Mg1 Ni8 Y3 (R3m) | DFT-r2SCAN | real relative permittivity (n² − k²) at 633 nm: -6.6 | imaginary relative permittivity (2nk) at 633 nm: 20
Co2 Hf3 Zn3 (P$\bar{6}$2m) | r2SCAN + spin-orbit coupling | orbital moment per Co atom (M ∥ c): 0.029 μ_B | orbital contribution to the Co magnetic moment with spins oriented along the a axis: 0.046 μ_B
Ba1 Ce1 Ni1 Se4 (P2$_1$/m) | r2SCAN+rVV10 | resistivity × MFP, worst axis: 773 ×10⁻¹⁶ Ω m²
C3 Hf4 S3 Ti2 (C2/c) | DFT-r2SCAN | occupied S 3p band center relative to the Fermi level: -5.40 eV
H1 K1 Rb2 Te1 (P4/mmm) | r2SCAN+rVV10 shifted to the HSE06 gap | threshold energy for direct absorption of 1 per micrometer: 3.69 eV | calculated E$_{onset}$ − E$_g$: 0.43 eV | threshold energy for direct absorption of 10 per micrometer: 3.90 eV | linear absorption coefficient (direct transitions, 589 nm): 0.00 per μm | ideal solar cell efficiency for a 0.5 μm thick absorber with direct absorption only: 0.5 %
Ca2 N1 Pd1 (Cmcm) | DFT-r2SCAN | mean imaginary part of the interband dielectric function from 800 to 2500 nm: 7.4
Mn1 P1 V1 (Pnma) | DFT-r2SCAN | largest sphere-integrated spin magnetisation: 2.21 μ_B | splitting between spin-up and spin-down bands averaged over the top 1 eV of filled states: 0.084 eV | splitting between spin-up and spin-down bands averaged over the bottom 1 eV of empty states: 0.046 eV | maximal spin polarization P of the charge current: 20 % | energy difference E$_{non}$-AM − E$_{AM}$ between the most stable non-altermagnetic and altermagnetic orders: 11 meV per magnetic atom
Li1 N3 Si2 (Cmc2$_1$) | DFT-r2SCAN | modulus of rigidity: 132 GPa | Young's modulus (Y): 314 GPa | transverse contraction ratio: 0.19 | density: 3.00 g/cc | bulk modulus: 169 GPa | universal anisotropic index: 0.09
Cu2FeSnS4 (I-42m) | r2SCAN shifted to the HSE06 gap | calculated E$_{onset}$ − E$_g$: 0.05 eV | threshold energy for direct absorption of 10 per micrometer: 1.94 eV | linear absorption coefficient (direct transitions, 589 nm): 20 per μm | ideal solar cell efficiency for a 0.5 μm thick absorber with direct absorption only: 29.9 %
Cu1 Hf1 Ti1 (P4/nmm) | DFT-r2SCAN | calculated electronic band gap E$_g$ with SOC included: 0.00 eV
K3HoBi2Se6 (C2/m) | r2SCAN+rVV10 | electron occupation of the 4p subshell per selenium atom: 4.9 | centroid of the occupied Se 4p PDOS (E$_{VBM}$ = 0): -1.57 eV
As1 Ba6 Sb2 Se1 (P2$_1$/c) | r2SCAN+rVV10 | ΔH$_f$: -1.42 eV atom⁻¹